Computed values

We ran r2SCAN meta-GGA on rhombohedral Ti₂AlLiO₆ (R3, No. 146) and found that its volume is 9.5 Å³ per atom.
When trigonal Cd₂CaAsP (P3̄m1, No. 164) is calculated with HSEsol, the calculated least direct gap is 1.20 eV, the density is 5.44 g/cm³ and the energy above competing phases is 4 meV/atom.
When hexagonal Fe₃Ta₂P (P6₃/mmc, No. 194) is calculated with r2SCAN meta-GGA, the density is 11.96 g/cm³, the cohesive energy is 5.93 eV/atom and the states at Fermi level is 0.67 per eV per atom.
We ran HSEsol on tetragonal Ag₂BaS₂ (I4/mmm, No. 139) and found that its calculated band gap is 1.88 eV.